formula	system	theory	remark	¹⁷O NMR quadrupolar coupling parameter C_Q [MHz]	η_Q
InGaZnO4 quenched into the amorphous state at 3 K ps⁻¹	O atom (bonded to 2 In and 2 Zn; 3.24 Å from the defect) at interstitial H (charge +1; as a hydroxyl; nearest metals Zn at 2.3 Å, Ga at 2.4 Å, In at 2.5 Å, In at 2.8 Å and Zn at 3.0 Å)	r2SCAN meta-GGA	such values missed their lab check; a learned potential made the glass; includes a lasting rearrangement of the glass; the sign means little, as η is near 1	-2.11	0.95